Calculated properties

| Compound | Space group | System | Theory | Remark | Result | lab value |
|---|---|---|---|---|---|---|
| InPO₄ | I4₁/amd | substitutional Ge on the In site (Ge_In), 1 out of 6 | r2SCAN+D3(BJ)-ATM | - | total magnetization of the cell 1 μB; largest local spin magnetic moment μ_spin 0.277 μB | - |
| ZrAg₄(1 1 0) surface | I4/m | thickness t = 4.6 Å | GGA-PBEsol | - | E_vac − EF 4.5 eV | - |
| ordered Ta₀.₅Nb₀.₅Ge₂ | C2/m | - | GGA-PBEsol | without LO-TO splitting | highest Γ-point phonon frequency 232 cm⁻¹ | - |
| Ga₂Sn₂Bi | I4/mmm | - | r²SCAN | - | lattice parameter a 3.922 Å; cell length c 16.32 Å; calculated density 7.749 g cm⁻³; average nearest-neighbor distance 2.958 Å; separation of the closest pair of atoms 2.773 Å | - |
| Y₄Co₃Ga | Pmm2 | - | r²SCAN | doubtful | ΔEf -0.2 eV/atom | - |
| ordered Cd₀.₈Hg₀.₂S(1 0 0) surface | Imm2 | thickness t = 8.3 Å | GGA-PBEsol | - | specific surface energy 0.4 J m-2 | - |
| Hf₄AlGaS | P-1 | - | r²SCAN | - | electronic density of states near the Fermi level (within about 0.4 eV) 0.551 states/eV per atom; enthalpy of mixing ΔH_mix from the C2/m end members Hf₄Ga₂S and Hf₄Al₂S 5.577 meV per atom | - |
| Sc₅Cu₂ | C2/c | neutral He interstitial (Heᵢ), 28-atom supercell, Sc-rich conditions | SevenNet-0 (machine-learned potential) | - | formation energy -1.2 eV | - |
| GeSi₇C₇Sn | P3m1 | substitutional In on the Si site (In_Si) (site 4 of 7), 1 out of 21 | DFT-LDA | doubtful: it includes the strain energy of another functional's geometry | substitution energy E_sub 0.4 eV | - |
| Y₃Rh₂PdIn₃ | P-62m | - | SCAN+rVV10 | - | theoretical E_gap 0.0 eV | - |
| laitakarite (Bi4Se3) | R-3m | Ag substituting for Bi (3-fold site), 1 in 16 | HSE06+D3(BJ) | - | theoretical HOMO-LUMO energy gap ΔEHL 0.000 eV | - |
| In₃GaAl₂P₆ | Pm | neutral missing Al atom (V_Al) (site 2 of 2), 24 atoms/cell | GGA-PBEsol | doubtful | total magnetization of the cell 0.181 μB; largest local spin magnetic moment μ_spin 0.025 μB | - |
| Nb3MoCN2 | Immm | (100) surface, 6.5 Å film | WC | - | electronic density of states near the Fermi level (within about 0.2 eV) 0.541 states/eV per atom | - |
| V₃CuAg | Fmm2 | - | GGA-PBEsol | doubtful: it relaxed to a cell whose proportions differ from the given one's by over 8% | electronic density of states near the Fermi level (within about 0.4 eV) 0.817 states/eV per atom; enthalpy of mixing ΔH_mix from the I4/mmm end members V₃Cu₂ and V₃Ag₂ 15.30 meV per atom | - |
| Pt₄PdCu₄ | I4/mmm | neutral missing Cu atom (V_Cu), 27 atoms/cell | r²SCAN | - | mean outward relaxation of the nearest neighbours around the defect -0.014 Å; maximum atomic displacement in the host lattice 0.050 Å | - |
| Ru2Co5 | - | (0001) film, about 14 Å thick ({111} on the underlying cubic axes), with Cu for the outermost Ru | HISS | - | E_vac − EF 4.4 eV | - |
| In2Al5P3Sb4 | Cm | neutral Al vacancy (site 5 of 5), 42-atom cell | DFT-LDA | doubtful | total magnetization of the cell 0.334 μB; largest local spin magnetic moment μ_spin 0.044 μB | - |
| ordered Cr₆Al₀.₅Ga₀.₅Ge | Fm-3 | - | WC | - | theoretical E_gap 0.0 eV | - |
| Hf₂Ir₂CoNiAl₂ | P-4m2 | substitutional Au on the Ir site (Au_Ir) (site 1 of 2), 1 out of 8 | r²SCAN | doubtful | electronic density of states near the Fermi level (within about 0.4 eV) 0.369 states/eV per atom; spin polarization near the Fermi level 29.86 %; total magnetization of the cell 5.853 μB; largest local spin magnetic moment μ_spin 1.528 μB | - |
| LaPtAl | Pnma | substitutional Zn on the Pt site (Zn_Pt), 1 out of 8 | r²SCAN | - | electronic density of states near the Fermi level (within about 0.4 eV) 0.568 states/eV per atom | - |
| LuAuSi | P-6m2 | substitutional In on the Si site (In_Si), 1 out of 8 | r²SCAN | - | electronic density of states near the Fermi level (within about 0.4 eV) 0.181 states/eV per atom | - |
| LaPtNiAl | R3m | neutral Ni on the Al site (Ni_Al), 32 atoms/cell | r²SCAN | - | mean outward relaxation of the nearest neighbours around the defect -0.035 Å; maximum atomic displacement in the host lattice 0.055 Å | - |
| CaMg₂Pt | Pnma | - | HSE | - | electronic density of states near the Fermi level (within about 0.4 eV) 0.411 states/eV per atom | - |
| Au₃In₂Bi₂(0 0 1) surface | C2/m | thickness t = 17.2 Å | SG4 | - | electronic density of states near the Fermi level (within about 0.2 eV) 0.383 states/eV per atom | - |
| Y₃Sc₄N₇ | R-3m | neutral interstitial Y (Yᵢ), 42-atom supercell, referenced to the pure elements | DFT-LDA | doubtful: it includes the strain energy of another functional's geometry | formation energy 3.8 eV | - |
| PdAuIn₂ | P-3m1 | - | GGA-PBEsol | without LO-TO splitting | highest Γ-point phonon frequency 197 cm⁻¹ | - |
| Co2PtPdSi2 | P4mm | neutral Si vacancy (next to 4 Co, 1 Pd and 4 Pt), 24-atom cell, from the pure elements | r²SCAN | doubtful: it includes the strain energy of another functional's geometry | formation energy 1.7 eV | - |
| monoclinic CaGe₂O₅ | - | substitutional Zn on the Ge site (Zn_Ge) (6-fold site), 1 out of 8 | SevenNet-0+D3(BJ) (machine-learned potential) | - | substitution energy E_sub 4.3 eV | - |
| ZnTe | P6₄22 | - | r2SCAN0 | - | theoretical largest gap near EF 2.366 eV; theoretical HOMO-LUMO energy gap ΔEHL 2.366 eV | ZnTe (F-43m): band gap = 2.3 eV (300 K) |
| K₃TiTa₂O₉ | P-3m1 | neutral interstitial O (Oᵢ), 30 atoms/cell | GGA-PBEsol | - | electronic density of states near the Fermi level (within about 0.4 eV) 0.253 states/eV per atom | - |
| famatinite Cu₃SbS₄ | I-42m | - | r2SCAN-L | - | electronic density of states near the Fermi level (within about 0.4 eV) 0.295 states/eV per atom | - |
| U₂OsAl₃ | P6₃/mmc | - | r²SCAN | doubtful | cell volume per atom 19 Å3/atom | - |